{"compound": "caesium oxide (Cs2O)", "space_group": "R-3m", "method": "HSE06@PBE", "theoretical E_g [eV]": 1.81, "experiment": "band gap 2.0 eV"}